First-principles data

The (100) surface of HfNbSn in I4/mmm (4.0 Å film) was studied in DFT-r2SCAN, where its density of states within about 0.2 eV of the Fermi level equals 1.255 states/eV per atom.